DFT results

Hf₃Os₂InBi (space group I4/mmm, #139) / r²SCAN / magnetization M 0.00 μ_B/atom
Pb₂Ac₂O₇ (space group Fd3̄m, #227) / r²SCAN+rVV10 / magnetization M 0.00 μ_B/atom